First-principles data

reaction MoHCp(CO)3* → MoH(cyclo[CCHCHCHCH])(CO)3* + H* on Mo(110) precovered with 11.4 O per nm², in-plane cell area 1.75 nm² by RPBE//rev-vdW-DF2 (remark: the layer has a lower arrangement that the search missed; the barrier may be far too high, as the path may not begin at the reactant's lowest pose; it binds differently on the clean surface) => TS energy shift, covered minus clean surface, gas-referenced 3.04 eV
H2O2* dissociation to OOH* and H* on the Ir(111) surface with 1.9 preadsorbed EtCp ligands per nm², in-plane cell area 1.61 nm² by RPBE//rev-vdW-DF2 (remark: it binds differently on the clean surface; the clean surface's cell may differ in width) => TS energy shift, covered minus clean surface, gas-referenced 0.10 eV